DFT results

Formula; Space group; Method; Remark; Result
cubic SnMnCo2; No. 225; DFT-r2SCAN; -; incompressibility 173 GPa
monoclinic Al2Te4O11; No. 14; r²SCANh; without LO-TO splitting; ω_max(Γ) 866 1/cm